First-principles data

At the HSE06 level, Sc₂GeSe₄ [Fd3̄m, No. 227] shows a calculated minimum direct band gap of 1.29 eV and a calculated energy gap including spin-orbit interaction of 1.22 eV. According to HSE06, NaLiSnAs2 [C2/m] has a calculated minimum direct band gap of 0.53 eV, a calculated energy gap including spin-orbit interaction of 0.48 eV and a calculated Eg^dir (with SOC) of 0.48 eV. At the HSE06 level, Ba₄NaGe₃S₁₀Cl [P6₃, No. 173] shows a calculated minimum direct band gap of 3.06 eV and a calculated energy gap including spin-orbit interaction of 3.00 eV. Experiment gives it a band gap of 3.49 eV. At the r²SCAN level, La2WO6 [P212121] shows a calculated minimum direct band gap of 3.77 eV and a calculated energy gap including spin-orbit interaction of 3.69 eV. At the HSE06 level, Na₂CaS₂O₈ [C2/c, No. 15] shows a calculated minimum direct band gap of 7.75 eV and a calculated energy gap including spin-orbit interaction of 7.61 eV. According to HSE06, NaNiS₂O₈ [P3̄, No. 147] has a calculated minimum direct band gap of 1.24 eV. According to HSE06, USr₂Li₃S₆ [C2/m, No. 12] has a calculated minimum direct band gap of 2.88 eV. According to HSE06, K2BaSb2O7 [I4/mmm] has a calculated minimum direct band gap of 2.08 eV, a calculated energy gap including spin-orbit interaction of 1.73 eV and a calculated Eg^dir (with SOC) of 2.07 eV.